Simulation summary

[DFT-PBEsol] Y2Si2O7 in Fd-3m, cubic: ΔH_f = -3.26 eV/atom
[r2SCAN+D3(BJ)] Cd5MgS3Se3 in P3m1: ΔH_f = -0.90 eV/atom
[LAK] SnBiO4 in I-4m2, tetragonal (remark: doubtful: it includes the strain energy of another functional's geometry): ΔH_f = -1.41 eV/atom
[PET-MAD-S 1.6 (machine-learned potential)] Cs2AgAuSe2 in P-6m2: ΔH_f = -0.80 eV/atom
[rev-vdW-DF2] AsOFCl2 in P21/c: ΔH_f = -1.06 eV/atom
[MACE-MPA-0 (machine-learned potential)] PbPr2Sc2O7 in I4/mmm, tetragonal: ΔH_f = -3.12 eV/atom
[DFT-PBEsol] MgCd2Sn2Se5 in R3m, rhombohedral, R3m order with 30% unlike pairs: ΔH_f = -0.61 eV/atom
[vdW-DF-C09] Ti7Mn2 in C2/m, monoclinic (remark: doubtful: it includes the strain energy of another functional's geometry): ΔH_f = -0.15 eV/atom
[SCAN+rVV10] ScNbO4 in P-4m2, tetragonal: ΔH_f = -3.36 eV/atom
[PET-OMat-S (machine-learned potential)] Ti8Ir in I4/mmm, tetragonal: ΔH_f = -0.19 eV/atom
[SevenNet-l3i5 (machine-learned potential)] Sc2MnCuCd4 in Amm2, orthorhombic: ΔH_f = -0.09 eV/atom
[r2SCAN+D3(BJ)] Al4Se4BrClI2 in P1: ΔH_f = -1.14 eV/atom
[hybrid DFT (HSE06)] ordered In0.5Al0.5Te in I-42d, tetragonal: ΔH_f = -0.40 eV/atom
[mBEEF] CaWS4 in P2/c, monoclinic (remark: doubtful: it includes the strain energy of another functional's geometry): ΔH_f = -0.94 eV/atom
[hybrid DFT (HSE06)] Zr2Sn2PtSe10 in P3m1, trigonal (remark: doubtful: it includes the strain energy of another functional's geometry): ΔH_f = -0.87 eV/atom
[DFT (r2SCAN)] Ag2ZnSnS3Te in Cm, monoclinic, Cm order with 50% unlike pairs: ΔH_f = -0.37 eV/atom